Compound & Symmetry & Case & Method & Remark & Result \\
\hline
FePtSi₂ & P4/mmm & - & r2SCAN meta-GGA & without LO-TO splitting & highest phonon wavenumber at q = 0 (without LO–TO splitting) 289 cm⁻¹ \\
Hf2GePtS8 & C2/m & - & HSE06 hybrid DFT & - & volume 22 Å³/atom \\
Ni2In-type BaF₂ & - & - & MS2 & doubtful: it includes the strain energy of another functional's geometry & relative energy (fluorite-type polymorph taken as zero) 109.0 meV atom⁻¹ \\
Al₄N₂PAs & I4̄2m & - & r2SCAN meta-GGA & - & volume 15 Å³/atom \\
VMoN & P31m & on the lattice of TiMoN & DFT (PBEsol) & - & theoretical band gap 0.0 eV \\
Cu3Sn2Pb & R32 & - & HSE06 hybrid DFT & - & formation energy from the elements 0.0 eV per atom \\
Co₃TlAl₂ & P4/mmm & - & DFT (PBEsol) & - & softest optical mode frequency at q = 0 (negative if unstable) 85.13 cm⁻¹ \\
NiAu₂Zn₃ & P4/mmm & - & optPBE-vdW & - & density of electronic states g(E) within roughly 0.2 eV on either side of the Fermi level 0.351 states/eV per atom \\
Sn₂C₃ & I4̄m2 & - & DFT (PBEsol) & without LO-TO splitting & highest phonon wavenumber at q = 0 (without LO–TO splitting) 768 cm⁻¹ \\
CoMoN₂ & P6₃/mmc & in the CdMoN₂ lattice & r2SCAN meta-GGA & - & average nearest-neighbor distance ⟨dNN⟩ 2.211 Å; mean distance between the cobalt site and the 6 closest atoms 2.368 Å \\
MgZn₄Se₂Te₃ & I4̄m2 & in the MgCd₄Se₂Te₃ lattice & r2SCAN meta-GGA & - & average nearest-neighbor distance ⟨dNN⟩ 2.730 Å; mean distance between the zinc site and the 4 closest atoms 2.752 Å \\
PbTa₂O₆ & C2/m & - & r²SCAN+rVV10 & doubtful & hole effective mass (harmonic mean over directions) 0.716 m₀ \\
Al3BNP3 & Cm & - & evGW@r²SCAN & - & theoretical band gap 1.4 eV \\
Cs2AcLaSe3S & Pm & - & r2SCAN meta-GGA & - & hole effective mass (harmonic mean over directions) 0.722 m₀; largest normal-mode wavenumber at the simulation cell's Brillouin-zone center 198.4 cm⁻¹; formation energy referenced to the P2/m phases of Cs₂AcLaS₄ and Cs₂AcLaSe₄ 5.366 meV atom⁻¹ \\
In4PAsSb2 & Pmm2 & - & optPBE-vdW & - & theoretical band gap 0.0 eV \\
KNa₂SbO₄ & I4̄2m & - & HSE06 hybrid DFT & - & formation energy from the elements -1.6 eV per atom \\
CsBeAs & P6₃/mmc & - & PET-MAD-S 1.6 (machine-learned potential) & - & volume 26 Å³/atom \\
Heusler TiNi₂In & - & - & HSE06 hybrid DFT & without LO-TO splitting & highest phonon wavenumber at q = 0 (without LO–TO splitting) 223 cm⁻¹ \\
Zr₃N & P6₃22 & - & HSE06 hybrid DFT & - & theoretical band gap 0.0 eV \\
AgCu₂SbTe₄ & I4̄2m & - & SevenNet-l3i5 (machine-learned potential) & - & formation energy from the elements -0.1 eV per atom \\
Y3PS2 & Immm & - & HSE06 hybrid DFT & - & Debye temperature from elastic constants 436.3 K \\
V2S3 & R-3c & at 6 GPa & HISS & - & theoretical band gap 0.0 eV \\
CaLaPdAg & F-43m & - & r2SCAN meta-GGA & - & e-ph coupling constant 0.489; electronic mean free path at room temperature 5.321 nm \\
ordered CaBr₀.₅Cl₃.₅ & P1 & - & r2SCAN meta-GGA & - & volume 27 Å³/atom \\
Hf₃NbGa₂N₂ & P3m1 & - & BEEF-vdW & - & density of electronic states g(E) within roughly 0.2 eV on either side of the Fermi level 0.451 states/eV per atom \\
Ba₃SSe₂ & P3̄m1 & - & r2SCAN meta-GGA & - & hole effective mass (harmonic mean over directions) 0.572 m₀ \\
MgIrCu2 & P4/mmm & - & DFT (PBEsol) & - & C13 149.4 GPa; C33 201.9 GPa; C44 116.8 GPa; direction-averaged Drude plasma frequency 6.038 eV; ωp (basal plane) 6.143 eV; intraband plasma energy for polarisation parallel to the c axis 5.824 eV \\
Li₂MgGeSe₂S₂ & C2 & - & r²SCAN+SOC & - & formation energy from the elements -1.1 eV per atom \\
BaMgO₂ & P4/nmm & P = 16 GPa & DFT (PBEsol) & without LO-TO splitting & highest phonon wavenumber at q = 0 (without LO–TO splitting) 664 cm⁻¹ \\
Cs₂PdF₃Cl & Amm2 & - & PET-MAD-S 1.6 (machine-learned potential) & - & isotropic shear modulus μ (Hill approximation) 9.02 GPa; Young's modulus E in the Hill approximation 23.32 GPa; Voigt-Reuss-Hill Poisson ratio ν_VRH 0.293; longitudinal wave velocity of the polycrystalline aggregate 2.691 km s⁻¹; S-wave velocity of the polycrystalline material 1.456 km s⁻¹; Debye temperature from elastic constants 163.5 K \\
Pb₂Sn₂SeS₂Te & Cm & - & r2SCAN meta-GGA & doubtful & hole effective mass (harmonic mean over directions) 0.127 m₀ \\
Ti₂MoAl & P4/mmm & - & MS1 & - & volume 16 Å³/atom \\